First-principles data

When the Sr_{Rb} defect in RbO3Cl (R3m, rhombohedral) (doped with 25% strontium) is calculated with MS2, the net spin moment of the cell is 1 μB and the largest spin moment on one atom is 0.079 μB.

When the Se_{Cl} defect in CaFCl (Pmmn, orthorhombic) (25% Se doping, +1.2% biaxial strain in the (100) plane) is calculated with PBE+D3, the net spin moment of the cell is 1 μB and the largest spin moment on one atom is 0.707 μB.

When the neutral V_{Si} defect (site 2 of 2) in SnGeSi2O8 (Pm, monoclinic) (48 atoms/cell) is calculated with r²SCAN, the net spin moment of the cell is 4 μB and the largest spin moment on one atom is 0.650 μB.

We ran LDA on the neutral Al_{N} defect (next to 6 Al) in GaAl2N3 (gallium aluminum nitride) (P-3m1, trigonal) (24 atoms/cell) (remark: doubtful: the moment doesn't fit the electron count, so bands are partly filled on this k-mesh) and found that its net spin moment of the cell is 0.623 μB and its largest spin moment on one atom is 0.122 μB.

We ran GGA-PBEsol on the N_{O} defect (site 2 of 6) in Hf3ZrO8 (hafnium zirconium oxide) (Pmm2, orthorhombic) (doped with 12.5% nitrogen) (remark: doubtful: the moment doesn't fit the electron count, so bands are partly filled on this k-mesh) and found that its net spin moment of the cell is 0.625 μB and its largest spin moment on one atom is 0.315 μB.

We ran GGA-PBEsol on the F_{O} defect (site 2 of 4) in CdZnW2O8 (cadmium zinc tungsten oxide) (P2, monoclinic) (doped with 12.5% fluorine) and found that its net spin moment of the cell is 0.959 μB and its largest spin moment on one atom is 0.553 μB.

When the neutral In_{P} defect (site 6 of 8) in In3Al5P8 (indium aluminum phosphide) (Cm, monoclinic) (32 atoms/cell) is calculated with r²SCAN (remark: doubtful), the net spin moment of the cell is 0.222 μB and the largest spin moment on one atom is 0.019 μB.

We ran r²SCAN on the Ti_{In} defect in KInTe2 (potassium indium telluride) (I4/mcm, tetragonal) (sublattice concentration 1/8) and found that its net spin moment of the cell is 1 μB and its largest spin moment on one atom is 0.835 μB.

We ran PW91 on the neutral V_{In} defect in delafossite silver indium oxide (28 atoms/cell) (remark: doubtful: the moment doesn't fit the electron count, so bands are partly filled on this k-mesh) and found that its net spin moment of the cell is 1.12 μB and its largest spin moment on one atom is 0.122 μB.

When the neutral Ga_{As} defect in Ga4SbAs3 (P-43m, cubic) (32 atoms/cell) is calculated with GGA-PBE (remark: doubtful: the moment doesn't fit the electron count, so bands are partly filled on this k-mesh), the net spin moment of the cell is 0.597 μB and the largest spin moment on one atom is 0.069 μB.

We ran GGA-PBE on the neutral V_{N} defect (next to 3 In, 1 Sc and 2 Y) in YSc2In2N5 (yttrium scandium indium nitride) (C2/m, monoclinic) (30 atoms/cell) (remark: doubtful) and found that its net spin moment of the cell is 0.374 μB and its largest spin moment on one atom is 0.067 μB.

When Zn substituting for Ga in InGaAl2O6 (R3) (1 in 4) is calculated with GGA-PBEsol (remark: doubtful), the net spin moment of the cell is 1 μB.

When Al substituting for Hf (6-fold site) in Hf5SiN8 (F-43m) (10% Al) is calculated with WC (remark: doubtful: the moment doesn't fit the electron count, so bands are partly filled on this k-mesh), the net spin moment of the cell is 0.596 μB and the largest spin moment on one atom is 0.088 μB.

We ran rSCAN on the neutral Ga_{i} defect in In5GaP6 (indium gallium phosphide) (P3m1, trigonal) (36 atoms/cell) (remark: doubtful) and found that its net spin moment of the cell is 0.333 μB and its largest spin moment on one atom is 0.026 μB.

When the neutral V_{Sb} defect (site 5 of 6) in Sb2STe2 (P3m1, trigonal) (45 atoms/cell) is calculated with PBE+D3(BJ) (remark: doubtful), the net spin moment of the cell is 0.001 μB and the largest spin moment on one atom is 0.000 μB.

When the Mo_{Ta} defect in Li2TaSbO6 (R3, rhombohedral) (sublattice concentration 1/4) is calculated with GGA-PBEsol, the net spin moment of the cell is 0.998 μB and the largest spin moment on one atom is 0.639 μB.

When the neutral V_{S} defect (site 5 of 6) in WMoS3Te (P3m1, trigonal) (36 atoms/cell) is calculated with PBE+D3(BJ), the net spin moment of the cell is 0.070 μB and the largest spin moment on one atom is 0.018 μB.

When a neutral N vacancy (site 3 of 3) in Al5GaN6 (P31m) (36-atom cell) is calculated with LDA, the net spin moment of the cell is 1 μB and the largest spin moment on one atom is 0.068 μB.

When the neutral Te_{Mo} defect (site 4 of 4) in Mo4Se7Te (P3m1, trigonal) (48 atoms/cell) is calculated with PBE+D3(BJ) (remark: doubtful), the net spin moment of the cell is 0.113 μB and the largest spin moment on one atom is 0.024 μB.

When C substituting for P (next to 3 Al and 1 In) in In4AlP3As2 (R3m) (16.7% C) is calculated with PBE+D4 (remark: doubtful), the net spin moment of the cell is 0.197 μB and the largest spin moment on one atom is 0.348 μB.

When the neutral V_{N} defect in Li2MnN2 (lithium manganese nitride) (P-3m1, trigonal) (45 atoms/cell) is calculated with r²SCAN, the net spin moment of the cell is 28 μB and the largest spin moment on one atom is 2.941 μB.

When the Ag_{Na} defect in NaFeO2 (sodium ferrite) (C2/m, monoclinic) (sublattice concentration 1/8) is calculated with r²SCAN, the net spin moment of the cell is 0.001 μB and the largest spin moment on one atom is 4.081 μB.

We ran GGA-PBE on the neutral V_{Ge} defect (site 6 of 15) in SnGe15 (tin germanide) (P3m1, trigonal) (48 atoms/cell) (remark: doubtful) and found that its net spin moment of the cell is 0.495 μB and its largest spin moment on one atom is 0.083 μB.

When the neutral V_{N} defect (site 1 of 3) in Ga5AlN6 (gallium aluminum nitride) (P31m, trigonal) (36 atoms/cell) is calculated with GGA-PBEsol (remark: doubtful: the moment doesn't fit the electron count, so bands are partly filled on this k-mesh), the net spin moment of the cell is 0.554 μB and the largest spin moment on one atom is 0.047 μB.